rock salt ZnO with Na on 25% of the cation sites and In on 25% of the cation sites, stress-free, one quasi-random Zn24Na12In12O48 cell by r2SCAN+rVV10 => average effective coordination number of O 5.4, mean bond length at O sites 2.176 angstrom